With PBEsol (partly with r2SCAN force constants) + T-matrix and Boltzmann transport, we obtain for carbon-site copper in 3C-silicon carbide (charge +3, Cu relaxed off the site, like an interstitial beside a vacancy, no free-carrier scattering, 1e20 defects/cm³) (remark: the same calculation in r2SCAN missed its lab check on dopants that give free carriers; the defect's scattering is probably a little low; may not be converged in the phonon mesh; from a small supercell, whose images affect the defect strongly) a lattice thermal conductivity at 200 K of 217 W/(m K), a lattice thermal conductivity at 400 K of 128 W/(m K) and a lattice thermal conductivity at 600 K of 93.9 W/(m K).

With r2SCAN+rVV10, we obtain for a 3-atom Ir cluster on monolayer WSe2 (unreacted with the surface) (remark: this method missed its lab check; the flat form isn't level) an energy of the heaped or upright form less the flat-lying form of -0.66 eV.

Calculations on the reaction Si-O + NH3 → Si-NH2 + H-O of one molecule with one Si-O bond in borophosphosilicate glass with three B and two P to 14 Si (modelled as Si28B6P4O75) (at one 1.65 Å bond picked for a low product, with the attacked Si bonded to 4 O, and the leaving O to 1 P and 1 Si at an angle of 137° to the bond, in the product) with r2SCAN+rVV10 (remark: the glass is a bond-switching model) yield a distance from the attacked Si to the leaving O of 3.72 Å, a distance from the attacked Si to the molecule's N of 1.67 Å, a distance from the molecule's N to the transferred H of 3.13 Å and a distance from the leaving O to the transferred H of 1.01 Å.

With optB88-vdW//rev-vdW-DF2, we obtain for the reaction SiH2I2* → SiH2I* + I* on Si-terminated PtSi(011) (axes b < a < c) precovered with 6.3 Cl per nm² (1.58 nm² cell) (remark: the same calculation in rev-vdW-DF2 missed its lab check on clean surfaces' barriers; the barrier may be too high, as the path starts above the reactants' lowest state; the layer rearranges into a higher form than its reference, and a lower one may exist) an energy of the transition state relative to the gas-phase reactant of 1.22 eV.

Calculations on Ti(cyclo[CCHCHCHCH])(CH3)2Cp adsorbed on Si-terminated TiSi(210) (axes b < c < a) with RPBE//rev-vdW-DF2 (remark: the same calculation in rev-vdW-DF2 missed its lab check) yield a formation energy (against Ti(s), CH4(g) and H2(g)) of 13.98 eV.

Calculations on a free pair of neutral phosphorus and argon atoms (lowest electronic state found, positive if the Ar end is positive) with scalar-relativistic r2SCAN yield a dipole moment (1.6 Å apart) of 3.70 D, a dipole moment (1.8 Å apart) of 3.44 D, a dipole moment (2 Å apart) of 3.01 D, a dipole moment (2.2 Å apart) of 2.51 D, a dipole moment (2.4 Å apart) of 1.49 D and a dipole moment (2.6 Å apart) of 1.00 D.

Calculations on the reaction O-H* + AlMe2(OiPr) → O-AlMe(OiPr)* + CH4 (first ligand exchange) on hydroxylated (0001) slab of hexagonal La2O3 bearing 10.0 OH per square nanometer of surface (1.20 nm² cell) with transition-state theory on ωB97M-V//r2SCAN+rVV10 (remark: r2SCAN+rVV10 missed its lab check on barriers; a higher saddle may lie on the way) yield a log10 of the rate constant of crossing the barrier in s⁻¹ (from the adsorbed state, 100 °C) of 0.8, a log10 of the rate constant of crossing the barrier in s⁻¹ (from the adsorbed state, 200 °C) of 3.2, a log10 of the rate constant of crossing the barrier in s⁻¹ (from the adsorbed state, 300 °C) of 4.8 and a log10 of the rate constant of crossing the barrier in s⁻¹ (from the adsorbed state, 400 °C) of 5.9.

Calculations on the reaction Cu(hfac)2(g) + 8/3 Al(CH3)3(g) → CuAl2(s) + 2/3 Al(hfac)(CH3)2(g) + 4/3 CF2CCHCCF(g) + 8/3 CO(g) + 4 CH4(g) + 4 HF(g) (hfac: hexafluoroacetylacetonate) with optB88-vdW//rev-vdW-DF2 (remark: this method missed its lab check, putting depositions too far uphill) yield an electronic reaction energy of 4.14 eV, a reaction free energy with each gas at 1 bar (200 °C) of -2.29 eV, a reaction free energy with each gas at 1 bar (300 °C) of -3.54 eV and a reaction free energy with each gas at 1 bar (400 °C) of -4.78 eV.